Simulation summary

crystal, symmetry, system, functional, remark, volume [Å³ per atom]
Ba6S3SeTe2, C2, -, PET-OMat-S (machine-learned potential), -, 37.8
InGa2AlSb4, C2/m, -, DFT-LDA, -, 24.0
Al3HfIr3Mg3Ti2, Imm2, -, PET-OMAD-S+D3(BJ) (machine-learned potential), -, 14.9
NiPtAl2, P4/mmm, -1.6% uniaxial strain along [001], SevenNet-l3i5 (machine-learned potential), doubtful: it relaxed to a cell whose proportions differ from the given one's by over 8%, 13.5
Pb4SeTe3, Pmmm, -, DFT (r2SCAN), -, 33.6
ordered La3AsSb0.5P0.5Bi, C2/m, -, hybrid DFT (HSE06), -, 32.3
CoPd3, Pm-3m, -, PET-OMat-S (machine-learned potential), -, 14.4
Au5Ta, Cmmm, -, DFT (r2SCAN), -, 17.6
As2B4BiN, I-4, -, SevenNet-l3i5 (machine-learned potential), -, 13.7
BIn2P3, I-4m2, -1.5% axial strain in the [001] direction, TPSS, -, 20.6
RuCoNiAl3, P4mm, +1% biaxial strain in the (001) plane, PET-OMat-S (machine-learned potential), -, 12.6
Cd2S3Sr, Immm, -, hybrid DFT (HSE06), -, 22.6
BaI6Sr2, R-3m, -, r²SCAN+rVV10, -, 47.2
AlGa2Ir3, P4/mmm, -, hybrid DFT (HSE06), -, 13.6
Ca2Cl2S, P-3m1, -, DFT-LDA, -, 23.8
Au2HgS3SiTe, Cm, +1.5% biaxial strain parallel to (001), hybrid DFT (HSE06), -, 26.8
CoFe3Sn8, P422, -, PET-OMat-S (machine-learned potential), not the ground state, 19.2
Au2CoIrSr8, I4/mmm, -, BLYP, -, 35.4
Al2As3In, Imm2, -3.6% biaxial strain parallel to (001), GFN1-xTB (tight binding), -, 22.2
AsCdPSn, I212121, +2% biaxial strain parallel to (100), DFT-LDA, -, 26.1
AuCuGaAl, Cmme, -, r²SCAN+SOC, -, 15.7
ordered Cd0.25Hg0.75Te, I-42m, pressure: 3 GPa, DFT-LDA, -, 32.0
vacancy-ordered double perovskite rubidium hexabromostannate, -, +0.75% biaxial strain parallel to (001), DFT (PBEsol), -, 33.6
Au3Pd, Fmmm, -, optPBE-vdW, -, 17.5